{"formula": "B-tantalum(V) oxide", "sg": "No. 15", "case": "neutral native oxygen interstitial, 28-atom cell", "xc": "r²SCAN", "max. displacement of host atoms [angstrom]": 0.722}
{"formula": "LaBiAl2O6", "sg": "No. 146", "case": "neutral oxygen vacancy (site 2 of 2), 40-atom cell", "xc": "HSE", "max. displacement of host atoms [angstrom]": 0.589}
{"formula": "In2AlSb3", "sg": "Pmmn", "case": "neutral F interstitial, 24-atom cell", "xc": "GGA-PBEsol", "max. displacement of host atoms [angstrom]": 0.543}
{"formula": "AuSnSb", "sg": "F-43m", "case": "neutral Au interstitial, 24-atom cell", "xc": "r²SCAN", "max. displacement of host atoms [angstrom]": 0.092}
{"formula": "Ba4Ni", "sg": "Fdd2", "case": "neutral Ba interstitial, 30-atom cell", "xc": "r²SCAN", "max. displacement of host atoms [angstrom]": 1.288}
{"formula": "In2Ga4AlSb7", "sg": "No. 44", "case": "neutral hydrogen interstitial, 28-atom cell", "xc": "r²SCAN", "max. displacement of host atoms [angstrom]": 0.531}
{"formula": "SrIrCoO6", "sg": "No. 149", "case": "neutral hydrogen interstitial, 27-atom cell", "xc": "r²SCAN", "max. displacement of host atoms [angstrom]": 0.218}
{"formula": "Ba3Pt7Sn2", "sg": "No. 12", "case": "neutral carbon interstitial, 36-atom cell", "xc": "r²SCAN", "max. displacement of host atoms [angstrom]": 0.251}
{"formula": "ScPdCuSn", "sg": "No. 216", "case": "neutral hydrogen interstitial, 32-atom cell", "xc": "r²SCAN", "max. displacement of host atoms [angstrom]": 0.175}
{"formula": "CrB-type nickel monoboride", "case": "neutral boron vacancy, 24-atom cell", "xc": "r²SCAN", "max. displacement of host atoms [angstrom]": 0.099}
{"formula": "WTi2SnS8", "sg": "No. 12", "case": "neutral native tungsten interstitial, 36-atom cell", "xc": "r²SCAN", "max. displacement of host atoms [angstrom]": 1.297}
{"formula": "Ca6GeO8", "sg": "No. 225", "case": "neutral native germanium interstitial, 30-atom cell", "xc": "r²SCAN", "max. displacement of host atoms [angstrom]": 0.655}
{"formula": "CaSnN2", "sg": "No. 166", "case": "neutral lithium interstitial, 28-atom cell", "xc": "r²SCAN", "max. displacement of host atoms [angstrom]": 0.237}
{"formula": "In3AsSb2", "sg": "No. 1", "case": "neutral arsenic vacancy, 36-atom cell", "xc": "GGA-PBEsol", "max. displacement of host atoms [angstrom]": 2.441}
{"formula": "Lu2AlNbO7", "sg": "No. 8", "case": "neutral native niobium interstitial, 33-atom cell", "xc": "HSE", "max. displacement of host atoms [angstrom]": 0.459}
{"formula": "La2GaAl7", "sg": "P4mm", "case": "neutral Ga interstitial, 30-atom cell", "xc": "r²SCAN", "max. displacement of host atoms [angstrom]": 0.819}